orthorhombic La2Ir3Ge5 in Ibam, #72, geometry optimized at the r²SCAN level, axis convention c < a < b by r2SCAN+SOC => ρ₀λ product along a (constant mean free path approximation) 46.0 ×10⁻¹⁶ Ω m², resistivity–mean free path product for transport along b, constant-λ approximation 41.7 ×10⁻¹⁶ Ω m², resistivity–mean free path product for transport along c, constant-λ approximation 38.3 ×10⁻¹⁶ Ω m², ratio λ/⟨σ⟩ of mean free path to direction-averaged conductivity (constant λ) 41.8 ×10⁻¹⁶ Ω m²
B11 TiCu by HSE (remark: not checked against measurements) => ρ₀λ product along a (constant mean free path approximation) 10.4 ×10⁻¹⁶ Ω m², resistivity–mean free path product for transport along c, constant-λ approximation 21.3 ×10⁻¹⁶ Ω m², ρλ averaged over directions at constant λ 12.5 ×10⁻¹⁶ Ω m²
cubic Li2PdIn in F-43m, #216 by r²SCAN (remark: not checked against measurements) => ρ₀λ product (constant mean free path approximation) 9.05 ×10⁻¹⁶ Ω m²
LaCuGe2 in Cmcm, r2SCAN structure, axes c < a < b by HSE => ρ₀λ product along a (constant mean free path approximation) 20.7 ×10⁻¹⁶ Ω m², resistivity–mean free path product for transport along b, constant-λ approximation 42.6 ×10⁻¹⁶ Ω m², resistivity–mean free path product for transport along c, constant-λ approximation 23.0 ×10⁻¹⁶ Ω m², ratio λ/⟨σ⟩ of mean free path to direction-averaged conductivity (constant λ) 26.0 ×10⁻¹⁶ Ω m²